At the HSE06 level, tantalum dioxyfluoride (TaO2F) (space group Cc, no. 9) shows an electronic dielectric constant of 3.67, a refractive index n of 1.92, a Δn of 0.316, a normal-incidence reflectivity from ε∞ of 0.099 and an electronic polarisability of 6.64 Å³ per formula unit.
According to r2SCAN, the Sr 3d XPS peak of strontium fluorapatite (Sr5(PO4)3F) (reference: strontium, in space group 225) has an EB measured from E_VBM of 131.23 eV, a XPS binding energy shift of -2.97 eV, an initial-state contribution to the binding energy shift of -5.25 eV and a final-state part of the XPS binding energy shift of 2.28 eV.
According to r2SCAN, CdCu2SiSe2S2 (space group Fmm2, no. 42) (at 600 K) has an intragranular κ_lat along the a axis (grain size 100 nm) of 1.1 W/(m·K), a κL ∥ b (within one 100 nm grain) of 1.1 W/(m·K) and a lattice thermal conductivity κL of an individual 100 nm crystallite along the c axis of 0.84 W/(m·K).
At the r2SCAN+rVV10 level, Cu2BeSiTe4 (space group I-42m) shows a pressure coefficient of the highest-frequency mode of 11.2 cm-1/GPa, a γi of the highest-frequency mode of 1.48, a γ_min for phonon modes with ω ≥ 50 cm-1 of -1.0 and a bulk modulus of 62 GPa.